Simulation summary

r2SCAN-D4//ωB97X-D3(BJ) gives gaseous FeI2(CO)2 (name: dicarbonyldiiodoiron) (remark: a ground state's spin is unsure) a relative electronic energy of the triplet (quintet = 0) of -0.05 eV.
ωB97M-V//ωB97X-D3(BJ) gives gaseous OsI3⁻ (quintet, anion of: osmium triiodide) a relative electronic energy of the triplet (quintet = 0) of 0.51 eV.
ωB97M-V//ωB97X-D3(BJ) gives gaseous MoCp(CO)⁻ (quintet, anion of: carbonyl(cyclopentadienyl)molybdenum) (remark: a ground state's spin is unsure) a relative electronic energy of the triplet (quintet = 0) of 0.13 eV.
B2GP-PLYP-D3(BJ)//ωB97X-D3(BJ) gives gaseous Ru(OMe)⁺ (quintet, cation of: methoxoruthenium) a relative electronic energy of the triplet (quintet = 0) of 0.37 eV.
PBE0-D3(BJ)//ωB97X-D3(BJ) gives gaseous RuOCl⁻ (quintet, anion of: chlorooxoruthenium) a relative electronic energy of the triplet (quintet = 0) of 0.42 eV.
ωB97M-V//ωB97X-D3(BJ) predicts that gaseous RuH2Cl⁺ (quintet, rearranged, cation of: chlorodihydridoruthenium) (remark: a ground state's spin is unsure) has a relative electronic energy of the triplet (quintet = 0) of 0.12 eV.
r2SCAN-D4//ωB97X-D3(BJ) gives gaseous Co(tBu-dad)⁻ (quintet, anion of: (1,4-di-tert-butyl-1,4-diazabutadiene)cobalt) (remark: the triplet is spin-contaminated, so the true gap may differ much; a ground state's spin is unsure) a relative electronic energy of the triplet (quintet = 0) of 0.29 eV.
ωB97M-V//ωB97X-D3(BJ) gives gaseous WCl2Br⁻ (quintet, anion of: bromodichlorotungsten) (remark: the triplet is spin-contaminated, so the true gap may differ much) a relative electronic energy of the triplet (quintet = 0) of 0.50 eV.
r2SCAN-D4//ωB97X-D3(BJ) predicts that gaseous FeS (name: iron monosulfide) (remark: the triplet is spin-contaminated, so the true gap may differ much) has a relative electronic energy of the triplet (quintet = 0) of 0.89 eV.
ωB97M-V//ωB97X-D3(BJ) gives gaseous WBr2 (name: tungsten dibromide) a relative electronic energy of the triplet (quintet = 0) of 0.17 eV.
ωB97M-V//ωB97X-D3(BJ) gives gaseous MoCl(NMe2) (name: chloro(dimethylamido)molybdenum) a relative electronic energy of the triplet (quintet = 0) of 0.48 eV.
r2SCAN-D4//ωB97X-D3(BJ) predicts that gaseous FeO(OH)⁺ (quintet, cation of: hydroxooxoiron) (remark: the triplet is spin-contaminated, so the true gap may differ much) has a relative electronic energy of the triplet (quintet = 0) of 0.56 eV.
ωB97M-V//ωB97X-D3(BJ) predicts that gaseous RuHCl (name: chlorohydridoruthenium) (remark: a ground state's spin is unsure) has a relative electronic energy of the triplet (quintet = 0) of -0.05 eV.
PBE0-D3(BJ)//ωB97X-D3(BJ) gives gaseous RuF⁻ (quintet, anion of: ruthenium monofluoride) (remark: the triplet is spin-contaminated, so the true gap may differ much) a relative electronic energy of the triplet (quintet = 0) of 0.39 eV.
r2SCAN-D4//ωB97X-D3(BJ) predicts that gaseous Mo(NMe2)2 (name: bis(dimethylamido)molybdenum) has a relative electronic energy of the triplet (quintet = 0) of 0.65 eV.
B2GP-PLYP-D3(BJ)//ωB97X-D3(BJ) predicts that gaseous Mo(iPrCp)H2⁻ (quintet, anion of: dihydrido(isopropylcyclopentadienyl)molybdenum) (remark: a ground state's spin is unsure) has a relative electronic energy of the triplet (quintet = 0) of 0.00 eV.
ωB97M-V//ωB97X-D3(BJ) gives gaseous Ru(O2CH)⁻ (quintet, anion of: (formato)ruthenium) (remark: the triplet is spin-contaminated, so the true gap may differ much) a relative electronic energy of the triplet (quintet = 0) of 0.20 eV.
PBE0-D3(BJ)//ωB97X-D3(BJ) gives gaseous W(CO)(N2) (name: carbonyl(dinitrogen)tungsten) (remark: a ground state's spin is unsure) a relative electronic energy of the triplet (quintet = 0) of 0.09 eV.
PBE0-D3(BJ)//ωB97X-D3(BJ) gives gaseous CoClBr2 (name: dibromochlorocobalt) (remark: the triplet is spin-contaminated, so the true gap may differ much) a relative electronic energy of the triplet (quintet = 0) of 0.50 eV.